Q: What does SevenNet-l3i5 (machine-learned potential) give for a (100) slab of HfNb4N5 [I4/m] (film thickness 7.0 Å)?
A: The surface energy per unit area is 1.33 J/m².

Task: estimate the SCAN result for the (100) surface of Rb2MgCl2Br2 [I4/mmm] (12.5 Å film) (remark: doubtful: it includes the strain energy of another functional's geometry).
Answer: surface energy per unit area 0.25 J/m²